Simulation summary

Hg2P2O7·2H2O (P-1), holes / r2SCAN + spin-orbit coupling (remark: The holes are so heavy that they may hop rather than move in bands, which the calculation assumes) / 600 K Seebeck coefficient when doped to 1e+18 carriers per cubic centimeter 771 μV K⁻¹ / 600 K Seebeck coefficient when doped to 1e+19 carriers per cubic centimeter 573 μV K⁻¹ / 600 K Seebeck coefficient when doped to 1e+20 carriers per cubic centimeter 374 μV K⁻¹ / 600 K Seebeck coefficient when doped to 1e+21 carriers per cubic centimeter 169 μV K⁻¹